Computed values

r²SCAN predicts that P21/m AuAl(010) with 8.1 O atoms per nm², deposited at random and annealed (mean of 2 samples, 160 Å² surface cell, cell with β = 92°) has a mean Al-O bond length between added atoms and the substrate of 1.77 Å. r²SCAN predicts that Al-terminated CsCl-type RuAl(100) with 16.1 O atoms per nm², deposited at random and annealed (ensemble average over 2 supercells, each 142 Å² in surface area) has a mean Al-O bond length between added atoms and the substrate of 1.81 Å and a mean Ru-O bond length between added atoms and the substrate of 2.21 Å. r²SCAN predicts that D022 Al3Hf(112) with 7.8 O atoms per nm², deposited at random and annealed (ensemble average over 2 supercells, each 116 Å² in surface area) has a mean Al-O bond length between added atoms and the substrate of 1.82 Å and a mean Hf-O bond length between added atoms and the substrate of 2.10 Å. r²SCAN predicts that CsCl-type ScAl(110) with 16.3 O atoms per nm², deposited at random and annealed (mean of 2 samples, 128 Å² surface cell) (remark: the bare face reconstructs in this cell) has a mean Al-O bond length between added atoms and the substrate of 1.83 Å and a mean Sc-O bond length between added atoms and the substrate of 2.12 Å. r²SCAN predicts that fluorite AuAl2(110) with 7.8 O atoms per nm², deposited at random and annealed (ensemble average over 2 supercells, each 153 Å² in surface area) (remark: the bare face reconstructs in this cell) has a mean Al-O bond length between added atoms and the substrate of 1.77 Å.